First-principles data

With PBE+D3(BJ), we obtain for InP (P4/nmm, tetragonal) (remark: doubtful) a density of states at the Fermi level of 0.240 states/eV per atom.
Calculations on Ga2CoRu (P4/mmm, tetragonal) with PBE yield a density of states at the Fermi level of 0.498 states/eV per atom and a mean Fermi velocity of 4.000 10⁵ m/s.